Calculated properties

With ωB97X-D3(BJ), we obtain for gaseous Mo(MeCp)(CO)⁺ (triplet, cation of: carbonyl(methylcyclopentadienyl)molybdenum) a minimum Mo–C distance between central atom and ligand of 2.054 angstrom, a center-to-ligand d<sub>max</sub>(Mo–C) of 2.311 angstrom and a C-Mo-MeCp angle of 114 degrees. Calculations on antipolar orthorhombic (Pbca) HfO2 with Dy on 6.25% of the cation sites and compensating vacancies on 1.56% of the O sites (stress-free, one quasi-random Hf30Dy2O63 cell) with LDA (remark: not checked against measurements) yield a pseudocubic short-axis length of 4.981 angstrom, an intermediate pseudocubic lattice parameter of 5.023 angstrom and a length of the longest pseudocubic cell edge of 5.191 angstrom. With HSE06-D3(BJ)//r2SCAN+rVV10, we obtain for the reaction O-H* + EtI → O-C2H5* + HI (EtI = iodoethane) on methylated amorphous SiO<sub>2</sub> as a model for SiOCH, with 2.8 Si–CH<sub>3</sub> nm⁻² and 1.4 OH nm⁻² (1.45 nm² of surface per supercell) (remark: r2SCAN+rVV10 missed its lab check on barriers; one patch of a glass that a learned potential made; the slab may have a lower form) a reaction barrier from the adsorbed state of 2.35 eV and a saddle-point energy relative to the isolated reactants of 1.65 eV. With ωB97M-V//ωB97X-D3(BJ), we obtain for the gas-phase ligand-exchange reaction SiHCl<sub>3</sub> + Al(C<sub>2</sub>H<sub>5</sub>)<sub>3</sub> → SiCl<sub>3</sub>CH<sub>2</sub>CH<sub>3</sub> + AlH(C<sub>2</sub>H<sub>5</sub>)<sub>2</sub> (remark: not checked against measurements) a heat of reaction ΔH at 298 K of -29.7 kJ mol⁻¹, a reaction free energy ΔG at 100 °C and 1 bar of -33.2 kJ mol⁻¹, a reaction free energy ΔG at 200 °C and 1 bar of -34.6 kJ mol⁻¹, a reaction free energy ΔG at 300 °C and 1 bar of -36.0 kJ mol⁻¹ and a reaction free energy ΔG at 400 °C and 1 bar of -37.5 kJ mol⁻¹.